Formula	Symmetry	Method	f-electron excitation energy to the unoccupied bands in the Hubbard-I approximation [eV]
SmZrF7	P21	PBEsol	8.3
barium europium platinum oxide (BaEu2PtO5)	P4/mbm	PBEsol	7.9
Eu2O5C	Cmcm	PBEsol	8.2
Bi3EuO4Br4	P4mm	PBEsol	8.6
lithium europium molybdenum nitride (Li3EuMoN4)	P-43m	PBEsol	8.1
BiCmBr6	R3	PBEsol	5.9
SmCd2Ga2	Pmma	PBEsol	5.7
scheelite EuAsO4	-	PBEsol	8.4
NaEuC2O6	R-3	PBEsol	8.8
samarium bismuth nitride (Sm3BiN)	Pm-3m	PBEsol	5.3
europium titanium oxide (Eu2Ti2O7)	C2/m	PBEsol	8.2
europium hafnium oxide (Eu2HfO5)	Imm2	PBEsol	7.9
samarium gold germanide (SmAu2Ge2)	P4/nmm	PBEsol	6.2
SmAl2Ge2	P-3m1	PBEsol	5.9
L21 InAg2Ho	-	PBEsol	5.6
YbSbO4	I41md	PBEsol	6.6
uranium tantalum tungsten nitride (U2TaWN6)	C2/m	PBEsol	3.4
Sm-Ac-Al compound SmAcAl	Pnma	PBEsol	5.5